First-principles data

H2(ads) → 2 H(ads) on mixed-terminated (Co/Si) CoSi2(110) was studied in harmonic transition-state theory on r²SCAN+rVV10//rev-vdW-DF2 (remark: the same calculation in rev-vdW-DF2 missed its lab check on barriers), where its log10 kf(200 °C) in s⁻¹ equals 12.2, its log10 kf(300 °C) in s⁻¹ equals 12.5, its log10 kf(400 °C) in s⁻¹ equals 12.7, its log10 of the reverse rate constant in s⁻¹ at 300 °C, per site at unit coverages equals 10.1 and its log10 γ at 300 °C, γ = reaction probability per gas-surface collision equals 0.0. polar orthorhombic (Pca21) Hf0.5Zr0.5O2 with Lu on 12.5% of the cation sites and Nb on 12.5% of the cation sites (stress-free, one quasi-random Hf12Zr12Lu4Nb4O64 cell) was studied in DFT (LDA), where its one third of the trace of the static dielectric tensor at fixed strain equals 24.1, its static dielectric constant along the long a axis at fixed strain equals 21.5, its εb at fixed strain (static) equals 26.7 and its clamped static relative permittivity along the polar axis c equals 24.1.